DFT results

Au3Ag7Zn [P3], neutral native Au interstitial (Au_i), 33-atom cell | LDA (remark: doubtful) | mean density of states in a window of roughly ±0.4 eV centred on EF 0.250 states/eV per atom
Ca3Sc3ZnS8 [R-3m] | HSE06 | mean density of states in a window of roughly ±0.4 eV centred on EF 0.224 states/eV per atom
Sr5Zn6 [Cmmm], neutral Zn monovacancy (V_Zn) (site 2 of 3), 33-atom cell | HSE06 | mean density of states in a window of roughly ±0.4 eV centred on EF 0.714 states/eV per atom
TaNb3C2 [Pmn21] | GGA-PBEsol | mean density of states in a window of roughly ±0.4 eV centred on EF 0.403 states/eV per atom | G_VRH 134.8 GPa | Young's modulus (Voigt–Reuss–Hill average) 342.7 GPa | νH 0.272 | vL (polycrystal) 6.636 km/s | speed of sound (shear waves, polycrystal) 3.716 km/s
ZrGa2Al [I-4m2], neutral Zr vacancy, 36-atom cell | r²SCAN | mean density of states in a window of roughly ±0.4 eV centred on EF 0.312 states/eV per atom
NiAsS [P213] | LDA | mean density of states in a window of roughly ±0.4 eV centred on EF 0.513 states/eV per atom
Ba2InGa7 [P-4m2], neutral Ga vacancy (site 4 of 5), 30-atom cell | HSE06 | mean density of states in a window of roughly ±0.4 eV centred on EF 0.273 states/eV per atom
Sc6Ru5Fe [C2/m], substitutional Os impurity at the Ru site (Os_Ru) (site 1 of 3), 1 in 10 | HSE12s | mean density of states in a window of roughly ±0.4 eV centred on EF 0.468 states/eV per atom | spin polarization near the Fermi level -10.66 % | net spin magnetization integrated over the cell 5.477 Bohr magnetons | maximum local spin moment 3.464 Bohr magnetons
Ti2AlC MAX phase [P63/mmc], substitutional Ir impurity at the Al site (Ir_Al), 12.5% Ir | vdW-DF3-opt1 | mean density of states in a window of roughly ±0.4 eV centred on EF 0.535 states/eV per atom
HfZr2TaN4 [P3m1], neutral Ta monovacancy (V_Ta), 32-atom cell | MS-B86bl | mean density of states in a window of roughly ±0.4 eV centred on EF 0.301 states/eV per atom
Sc2Pt3CuSi4 [P-4m2], neutral native Si interstitial (Si_i), 40-atom cell | rev-vdW-DF2 | mean density of states in a window of roughly ±0.4 eV centred on EF 0.366 states/eV per atom
Hf5ZrN5 [C2/m], neutral interstitial O atom (O_i), 44-atom cell | r²SCAN | mean density of states in a window of roughly ±0.4 eV centred on EF 0.329 states/eV per atom
PtNiCu2 [I4/mmm] | vdW-DF-C09 | mean density of states in a window of roughly ±0.4 eV centred on EF 1.397 states/eV per atom
ScCu2O4 [C2/c] | r²SCAN (remark: doubtful: the cells may differ in a second way, such as a distortion that only some of them made, so their differences needn't come from the stated change) | mean density of states in a window of roughly ±0.4 eV centred on EF 0.254 states/eV per atom | spin polarization near the Fermi level 89.43 % | maximum local spin moment 0.348 Bohr magnetons
Ba6Ga5N [R-3c], substitutional Sn impurity at the Ga site (Sn_Ga) (4-fold site), 1 in 10 | HSE06 (remark: doubtful: the average over energy may be far from the value at the Fermi level itself, and can even change the other way) | mean density of states in a window of roughly ±0.4 eV centred on EF 0.404 states/eV per atom
Rh2Pt [I4/mmm], neutral Pt antisite on the Rh site (Pt_Rh), 27-atom cell | MS1 | mean density of states in a window of roughly ±0.4 eV centred on EF 1.386 states/eV per atom
Mg2RhAu [P4/mmm], neutral Mg antisite on the Rh site (Mg_Rh), 32-atom cell | AM05 | mean density of states in a window of roughly ±0.4 eV centred on EF 0.317 states/eV per atom
Hf2Ti2CN3 [P4/mmm], substitutional Si impurity at the C site (Si_C), 1 in 4 | LDA | mean density of states in a window of roughly ±0.4 eV centred on EF 0.379 states/eV per atom
SrPd4Ag [F-43m], substitutional Cd impurity at the Ag site (Cd_Ag), 12.5% Cd | OFR2 | mean density of states in a window of roughly ±0.4 eV centred on EF 0.618 states/eV per atom
Zr10IrSb5 [C2], neutral Ir antisite on the Zr site (Ir_Zr) (15-fold site), 32-atom cell | r²SCAN+SOC | mean density of states in a window of roughly ±0.4 eV centred on EF 0.707 states/eV per atom
Nb6FeSn [Pm-3] | GGA-PBEsol | mean density of states in a window of roughly ±0.4 eV centred on EF 1.046 states/eV per atom
Cr2FePt9 [P4/mmm] | r²SCAN | mean density of states in a window of roughly ±0.4 eV centred on EF 0.914 states/eV per atom | spin polarization near the Fermi level 37.85 % | maximum local spin moment 3.612 Bohr magnetons
Cu2Al3 [P-3m1], Bi substituting for Al (11-fold site), 1 in 18 | HSE06 | mean density of states in a window of roughly ±0.4 eV centred on EF 0.238 states/eV per atom
Ru3Ir2Co [P-3m1] | LDA | mean density of states in a window of roughly ±0.4 eV centred on EF 1.109 states/eV per atom | spin polarization near the Fermi level -3.32 % | maximum local spin moment 0.979 Bohr magnetons
Co2AlSi2 [P-3m1], substitutional As impurity at the Al site (As_Al), 1 in 6 | AM05 | mean density of states in a window of roughly ±0.4 eV centred on EF 0.279 states/eV per atom
LaScRhSi2 [I-4m2], neutral Rh antisite on the Sc site (Rh_Sc), 25-atom cell | r²SCAN | mean density of states in a window of roughly ±0.4 eV centred on EF 0.406 states/eV per atom
Cr23C6-type Fe23B6 | GGA-PBEsol (remark: doubtful) | mean density of states in a window of roughly ±0.4 eV centred on EF 0.905 states/eV per atom
TlPdF3 [Pm-3m] | LDA | mean density of states in a window of roughly ±0.4 eV centred on EF 0.278 states/eV per atom
TiTaC [R3m], neutral Ti antisite on the Ta site (Ti_Ta) (site 1 of 2), 24-atom cell | GGA-PBEsol | mean density of states in a window of roughly ±0.4 eV centred on EF 0.650 states/eV per atom
Ti2BN [Cmcm], neutral B antisite on the N site (B_N), 32-atom cell | HSE06 | mean density of states in a window of roughly ±0.4 eV centred on EF 0.250 states/eV per atom
TiNiAl2 [P3m1] | LDA | mean density of states in a window of roughly ±0.4 eV centred on EF 0.677 states/eV per atom
Y8IrZn2 [P-1], neutral Y antisite on the Zn site (Y_Zn), 33-atom cell | BEEF-vdW | mean density of states in a window of roughly ±0.4 eV centred on EF 0.967 states/eV per atom